Simulation summary

regular Si-O bond near the interface of SiO2 on Si0.75Ge0.25(001) strained to Si, 0.6 Å into the Si0.75Ge0.25 from interface 1, total charge 0, reaction: Si-O + H2 → Si-H + H-O
functional: HISS + transition-state theory with a kT/h prefactor
remark: one path at one site in one model; not checked against measurements
log10 of the zero-point-corrected reverse rate per second (at 125 °C): 4.6
log10 of the zero-point-corrected reverse rate per second (at 400 °C): 8.2